First-principles data

With HSE06, we obtain for a Zn-on-C substitution in 4H-SiC (space group P63mc) (substitutional site 2b, coordination number 4 with Si ligands, mean bond length at the site 1.88 Å) a distance from the Zn atom to its nearest neighbour, Si (charge -2) of 2.10 Å and a displacement of the Zn atom from the lattice site (charge -2) of 0.01 Å.